Calculated properties

1. SrAg2GaSi (I4mm), (100) surface, 4.4 Å film: PBEsol surface energy 0.98 J/m²
2. HfZrMoZn (F-43m), (110) surface, 4.7 Å film: PBEsol surface energy 1.96 J/m²
3. ScW (P4/nmm), (001) surface, 22.5 Å film: HSE06 (remark: doubtful: it includes the strain energy of another functional's geometry) surface energy 0.78 J/m²
4. AgCu2Al (P4mm), (110) surface, 8.7 Å film: SevenNet-0 (machine-learned potential) (remark: doubtful: the cells may differ in a second way, such as a distortion that only some of them made, so their differences needn't come from the stated change) surface energy 0.95 J/m²
5. LaNi2Zn5 (Immm), (010) surface, 7.2 Å film: r2SCAN+rVV10 surface energy 1.48 J/m²
6. MoIr3Al2 (P4/mmm), (110) surface, 10.2 Å film: PBEsol surface energy 2.77 J/m²
7. Ta3Mo (P21/m), (010) surface, 4.6 Å film: BEEF-vdW (remark: doubtful: it includes the strain energy of another functional's geometry) surface energy 2.70 J/m²
8. Fe8Co2Si (C2/m), (100) surface, 20.6 Å film: PBEsol surface energy 3.15 J/m²
9. ZrNb2N (P4/nmm), (101) surface, 9.4 Å film: MS-B86bl (remark: doubtful: it includes the strain energy of another functional's geometry) surface energy 2.40 J/m²
10. CdSn4Te5 (I4), (110) surface, 20.9 Å film: MACE-MPA-0 (machine-learned potential) surface energy 0.19 J/m²
11. In2Ga3As3Sb2 (Cm), (010) surface, 6.4 Å film: PBEsol surface energy 0.56 J/m²
12. GaAlAsSb (R3m), (11-20) surface, 4.2 Å film: HSE06 (remark: doubtful: it includes the strain energy of another functional's geometry) surface energy 0.48 J/m²